DFT results

| formula | space group | case | measured | method | remark | result |
|---|---|---|---|---|---|---|
| La₃Y₃Al₂ | P6̄m2, #187 | - | - | r2SCAN | the magnetic order is undecided | largest atomic magnetic moment 0.15 μ_B; magnetisation μ0M 0.00 T; absolute spin polarisation at the Fermi level 0.0 %; energy by which FM order is favored over the best competing order -3 meV per magnetic atom |
| PbAs2O6 | P-31m | temperature: 300 | - | r2SCAN | - | four-phonon contribution to the total scattering rate of heat-carrying phonons at 300 K (BTE, r2SCAN) 9 %; phonon mean free path at 50% cumulative lattice thermal conductivity at 300 K (BTE, r2SCAN) 12.5 nm |
| BiAlO₃ | Amm2, #38 | - | - | r2SCAN | - | volume 11.2 Å3/atom |
| magnesium metagermanate (MgGeO₃) | Ibca, #73 | - | MgGeO3 (ilmenite, R-3): density = 4.97 g/cm³ | r2SCAN | - | ρ 4.88 g/cm³; energy relative to competing phases 93 meV atom⁻¹; atomization energy per atom 5.08 eV per atom |